LAK gives LaCoSi₃ (space group I4mm) (crystal structure from r2SCAN) a ρλ along the a axis at constant λ of 17.5 ×10⁻¹⁶ Ω m², a (ρ₀λ)_c, constant mean free path of 18.9 ×10⁻¹⁶ Ω m² and a resistivity × mean free path (constant MFP, based on direction-averaged conductivity) of 18.0 ×10⁻¹⁶ Ω m².
LAK gives LiCu2P2 (space group I4/mmm) (r2SCAN structure) a ρλ along the a axis at constant λ of 17.6 ×10⁻¹⁶ Ω m², a (ρ₀λ)_c, constant mean free path of 16.5 ×10⁻¹⁶ Ω m² and a resistivity × mean free path (constant MFP, based on direction-averaged conductivity) of 17.2 ×10⁻¹⁶ Ω m².